Computed values

low-density a-InGaZnO$_4$ model with ρ = 4.75 g·cm⁻³, O atom (bonded to 1 In, 1 Ga and 1 Zn; 2.70 Å from the defect) (the higher in coupling of 2 such) at an O vacancy holding one H (charge -1; as H on metal; the missing O was bonded to 1 In and 2 Ga; nearest metals Ga at 1.6 Å, Ga at 1.8 Å, In at 2.3 Å, Zn at 3.2 Å and Zn at 3.2 Å) by HSE06 on r2SCAN geometries (remark: such values missed their lab check; a learned potential made the glass; metals trap two of the electrons, and in HSE06 such forms are almost never as stable as charge +1) => quadrupole coupling C_Q of ¹⁷O 5.49 MHz
indium zinc oxide (amorphous, 1 In per 3 Zn), O atom (bonded to 4 Zn at 1.96 to 2.00 Å), quenched structure 4, no defects by r2SCAN meta-GGA (remark: such values missed their lab check; a learned potential made the glass) => quadrupole coupling C_Q of ¹⁷O -3.68 MHz, field-gradient asymmetry η 0.15
amorphous In-Ga-Zn-O (In:Ga:Zn = 5:1:6), O atom (bonded to 2 In and 2 Zn at 1.99 to 2.29 Å), quenched structure 1, no defects by HSE06 on r2SCAN geometries (remark: such values missed their lab check; a learned potential made the glass) => quadrupole coupling C_Q of ¹⁷O -2.87 MHz
amorphous In-Ga-Zn-O (In:Ga:Zn = 2:3:1), O atom (bonded to 3 Ga at 1.86 to 1.89 Å), quenched structure 2, no defects by r2SCAN meta-GGA (remark: such values missed their lab check; a learned potential made the glass) => quadrupole coupling C_Q of ¹⁷O 4.91 MHz, field-gradient asymmetry η 0.26